{"formula": "indium gallium zinc oxide", "sg": "P2/m", "case": "point defect Se_O, Ga and Zn ordered in rows, charge 0, on the O site with 1 Ga at 1.94 Å and 3 In at 2.21 to 2.23 Å, atom: Ga with 4 O at 1.90 to 1.93 Å and 1 Se at 2.30 Å, 2.3 Å from the defect", "xc": "PBEsol ΔSCF on r2SCAN geometries", "remark": "such values missed their lab check, which had only other elements", "Ga 2p binding energy shift with respect to the pristine bulk [eV]": 0.08}